Simulation summary

Crystal & System & Method & Remark & Result \\
\hline
reaction Zn(C2H5)2* → Zn(C2H5)* + C2H5* on Ru(0001) precovered with 3.1 Me-amd per nm² & 1.59 nm² cell, Me-amd: N,N'-dimethylacetamidinate & harmonic transition-state theory on r2SCAN+rVV10//rev-vdW-DF2 & the same calculation in rev-vdW-DF2 missed its lab check on clean surfaces' barriers; may be too fast, as any rise to the separated fragments isn't counted & log10 of the forward rate constant in s⁻¹ (200 °C) 11.6; log10 of the forward rate constant in s⁻¹ (300 °C) 11.6; log10 of the forward rate constant in s⁻¹ (400 °C) 11.6 \\
RhCl(CO)$_2$* dissociation to Rh(CO)$_2$* and Cl* on the Al/Rh-terminated RhAl(110) surface at a preadsorbed H coverage of 11.9 nm⁻² & supercell area of 1.01 nm² & harmonic transition-state theory on optB88-vdW//rev-vdW-DF2 & the same calculation in rev-vdW-DF2 missed its lab check on clean surfaces' barriers; the barrier may be too high, as the path starts above the reactants' lowest state; the saddle has no imaginary mode on a rigid slab; may be too fast, as any rise to the separated fragments isn't counted & log10 of the forward rate constant in s⁻¹ (200 °C) 6.3; log10 of the forward rate constant in s⁻¹ (300 °C) 7.6; log10 of the forward rate constant in s⁻¹ (400 °C) 8.4; log10 of the reaction probability per collision from the gas (300 °C, if the layer doesn't block it) 0.0 \\
bond cleavage in CHNC* yielding CH* and CN* on the Sc/Si-terminated (010) facet of ScSi (axes chosen so that c < a < b) & - & harmonic transition-state theory on optB88-vdW//rev-vdW-DF2 & the same calculation in rev-vdW-DF2 missed its lab check on barriers & log10 of the forward rate constant in s⁻¹ (200 °C) 4.5; log10 of the forward rate constant in s⁻¹ (300 °C) 6.0; log10 of the forward rate constant in s⁻¹ (400 °C) 7.1; log10 of the backward rate constant in s⁻¹ (300 °C, per site at unit coverages) -5.0 \\
the reaction SiH4* → SiH3* + H* on Si-terminated CoSi2(111) precovered with 5.4 Co per nm² & 1.12 nm² cell & harmonic transition-state theory on optB88-vdW//rev-vdW-DF2 & the same calculation in rev-vdW-DF2 missed its lab check on clean surfaces' barriers; an adsorbed state may be short-lived; it may split as it lands; no saddle was found on the path & log10 of the forward rate constant in s⁻¹ (200 °C) 11.8; log10 of the forward rate constant in s⁻¹ (300 °C) 12.2; log10 of the forward rate constant in s⁻¹ (400 °C) 12.4 \\
the reaction IrCl3* → IrCl2* + Cl* on Ir(111) precovered with 15.5 Zn per nm² & 1.03 nm² cell & harmonic transition-state theory on optB88-vdW//rev-vdW-DF2 & the same calculation in rev-vdW-DF2 missed its lab check on clean surfaces' barriers; it may split as it lands; may be too fast, as any rise to the separated fragments isn't counted & log10 of the forward rate constant in s⁻¹ (200 °C) 11.2; log10 of the forward rate constant in s⁻¹ (300 °C) 11.5; log10 of the forward rate constant in s⁻¹ (400 °C) 11.6 \\
surface reaction W(CH$_3$)Cl$_5$_ads → WCl$_5$_ads + CH$_3$_ads over W(110) & - & harmonic transition-state theory on r2SCAN+rVV10//rev-vdW-DF2 & the same calculation in rev-vdW-DF2 missed its lab check on barriers; the path may rise further; the barrier may be far too high, as the path may not begin at the reactant's lowest pose; only an estimate, as no saddle converged & log10 of the forward rate constant in s⁻¹ (200 °C) 10.7; log10 of the forward rate constant in s⁻¹ (300 °C) 11.3; log10 of the forward rate constant in s⁻¹ (400 °C) 11.7; log10 of the backward rate constant in s⁻¹ (300 °C, per site at unit coverages) -19.7 \\
the reaction RuCl4* + Al* → RuCl3* + AlCl* on Al-terminated RuAl(100) precovered with 14.9 Al per nm² & 1.07 nm² cell & harmonic transition-state theory on r2SCAN+rVV10//rev-vdW-DF2 & the same calculation in rev-vdW-DF2 missed its lab check on clean surfaces' barriers; an adsorbed state may be short-lived; the layer is metastable; the barrier may be too low, as DFT didn't follow the whole path; only an estimate, as no saddle converged; may be too fast, as any rise to the separated fragments isn't counted; further bonds break past the saddle & log10 of the forward rate constant in s⁻¹ (200 °C, per site at unit coverages) 2.4; log10 of the forward rate constant in s⁻¹ (300 °C, per site at unit coverages) 4.2; log10 of the forward rate constant in s⁻¹ (400 °C, per site at unit coverages) 5.6 \\
bond-breaking step MoO$_2$I$_2$* → MoO$_2$I* + I* on zinc-precovered molybdenum (110), 14.3 Zn nm⁻² & supercell area of 1.12 nm² & harmonic transition-state theory on optB88-vdW//rev-vdW-DF2 & the same calculation in rev-vdW-DF2 missed its lab check on clean surfaces' barriers; an adsorbed state may be short-lived; it may split as it lands; may be too fast, as any rise to the separated fragments isn't counted & log10 of the forward rate constant in s⁻¹ (200 °C) 12.1; log10 of the forward rate constant in s⁻¹ (300 °C) 12.1; log10 of the forward rate constant in s⁻¹ (400 °C) 12.2 \\